Task: estimate the DD-PBE0 result for H interstitial in an amorphous In-Sn mixed oxide (In:Sn = 1:1 by moles of metal) (remark: a learned potential made the glass; not checked against measurements; some of its traps are shallow in r2SCAN, and may ionise in a larger cell).
Answer: standard deviation over sites of the transition level (+1/-1) 0.24 eV and standard deviation over sites of the transition level (+1/-1, after any downhill hop at each charge) 0.24 eV

Task: estimate the DD-PBE0 result for H at an interstitial site in amorphous In-Hf-Zn oxide (In:Hf:Zn = 3:1:2 at. ratio) (remark: a learned potential made the glass; not checked against measurements; some of its traps are shallow in r2SCAN, and may ionise in a larger cell).
Answer: standard deviation over sites of the transition level (+1/-1) 0.21 eV and standard deviation over sites of the transition level (+1/-1, after any downhill hop at each charge) 0.19 eV